DFT (PBE) run on HfTiV2Se8 [Cmm2, #35] finished: formation energy = -0.8 eV per atom
HSE06@PBE run on GeBi2Sb2Se7 [P3m1, #156] (remark: doubtful: the step to a band edge, which was taken from another method's bands, may not hold here) finished: computed smallest direct gap = 0.328 eV
PBE+D2 run on PdTeSe [P3m1, #156], +3% (0001) biaxial strain (remark: doubtful) finished: mean Fermi velocity = 5.636 10⁵ m/s
DFT-LDA run on In2TeSe [P4/mmm, #123] finished: volume = 25 Å³ per atom
DFT (PBEsol) run on Cd2SSe [R-3m, #166] finished: elastic Debye temperature = 271.8 K
rSCAN run on BiGa [Fm-3m] finished: computed band gap = 0.0 eV
DFT (PBEsol) run on Re2Ag [Fmmm, #69] finished: lowest optical phonon at the zone centre (negative if imaginary) = -63.67 cm⁻¹
DFT (PBE) run on Nb2VN3 [Cm, #8], uniaxial strain ∥ [001]: +3%, transverse dimensions constant (remark: doubtful) finished: density of states within about 0.2 eV of the Fermi level = 0.155 states/eV per atom